Task: estimate the r²SCANh result for Ba2Fe2O5 (C2).
Answer: formation energy -2.39 eV per atom

Task: estimate the DFT (PBE) result for Ag1 Nd1 Pb1 (P6_3mc) (remark: 4f moments left out).
Answer: magnetic moment 0.00 μB per atom

Task: estimate the r²SCAN+rVV10 result for VOF (P213).
Answer: density 4.87 g/cm³, energy above competing phases 93 meV/atom, cohesive energy 5.80 eV/atom and states at Fermi level 0.19 per eV per atom
In the lab, VOF (rutile, P42/mnm) shows a density of 4.41 g/cm³ (X-ray density, X-ray cell).

Q: What does DFT (PBE) give for CaReB4 (Cmmm)?
A: The magnetic moment is 0.00 μB per atom.

Task: estimate the DFT (PBE) result for LaPdHg2 (Cmcm).
Answer: magnetic moment 0.00 μB per atom

Task: estimate the r2SCAN meta-GGA result for Cl2 Cu5 Fe3 S6 (I-43m).
Answer: volume 18.3 Å³ per atom

Task: estimate the DFT (PBE) result for Ca1 Ni2 Zn3 (P6/mmm).
Answer: magnetic moment 0.00 μB per atom

Q: What does DFT (PBE) give for Te (I4/mmm)?
A: The formation energy is 0.13 eV per atom.
Measurements on Te (amorphous) find a formation enthalpy of 2.7 kcal/mol (298 K).